Computed values

Calculations on a-Ti$_{0.7}$Bi$_{0.3}$O$_{1.85}$ with r2SCAN with HSE06's shift (remark: a learned potential made the glass) yield a computed Tauc bandgap E$_{g}$ of 3.67 eV and a n (λ = 633 nm) of 2.419.
With r2SCAN with HSE06's shift, we obtain for amorphous Si94Al6 oxynitride with 13% N (remark: a learned potential made the glass) a computed Tauc bandgap E$_{g}$ of 5.89 eV and a n (λ = 633 nm) of 1.544.
With r2SCAN with HSE06's shift, we obtain for amorphous silicon oxynitride (N/(N+O) = 0.48) (remark: a learned potential made the glass) a computed Tauc bandgap E$_{g}$ of 5.11 eV and a n (λ = 633 nm) of 1.772.
Calculations on a-B$_{0.5}$Zn$_{0.22}$Si$_{0.2}$Al$_{0.08}$O$_{1.49}$ with r2SCAN with HSE06's shift (remark: a learned potential made the glass) yield a computed Tauc bandgap E$_{g}$ of 5.43 eV and a n (λ = 633 nm) of 1.557.
Calculations on amorphous Si95B5 oxynitride with 5% N with r2SCAN with HSE06's shift (remark: a learned potential made the glass) yield a computed Tauc bandgap E$_{g}$ of 7.24 eV and a n (λ = 633 nm) of 1.492.
With r2SCAN with HSE06's shift, we obtain for amorphous Al51Si49 oxynitride with 43% N (remark: a learned potential made the glass) a computed Tauc bandgap E$_{g}$ of 5.03 eV and a n (λ = 633 nm) of 1.792.
Calculations on amorphous silicon oxynitride (N/(N+O) = 0.3) with r2SCAN with HSE06's shift (remark: a learned potential made the glass) yield a computed Tauc bandgap E$_{g}$ of 5.15 eV and a n (λ = 633 nm) of 1.631.
Calculations on a-Si$_{0.54}$La$_{0.2}$Ti$_{0.2}$Sr$_{0.06}$O$_{1.84}$ with r2SCAN with HSE06's shift (remark: a learned potential made the glass) yield a computed Tauc bandgap E$_{g}$ of 4.44 eV and a n (λ = 633 nm) of 1.791.
Calculations on amorphous Sb25Ge21Se54 with r2SCAN with HSE06's shift (remark: a learned potential made the glass; this method failed a lab check: Tauc gap, between like materials) yield a computed Tauc bandgap E$_{g}$ of 1.18 eV.
With r2SCAN with HSE06's shift, we obtain for amorphous silicon yttrium aluminum oxynitride (Y/(Si+Y+Al) = 0.22, Al/(Si+Y+Al) = 0.16, N/(N+O) = 0.25) (remark: a learned potential made the glass) a computed Tauc bandgap E$_{g}$ of 5.15 eV and a n (λ = 633 nm) of 1.775.
Calculations on amorphous Si77Mg16B7 oxide with r2SCAN with HSE06's shift (remark: a learned potential made the glass) yield a computed Tauc bandgap E$_{g}$ of 6.94 eV and a n (λ = 633 nm) of 1.505.